First-principles data

Crystal, Symmetry, System, Functional, Remark, Highest optical phonon frequency at Γ [1/cm]
WC-type NbN, P-6m2, +1% biaxial strain in the (0001) plane, LDA, without LO-TO splitting, 548
BaMg₂P₂, #164, -, PBEsol, without LO-TO splitting, 302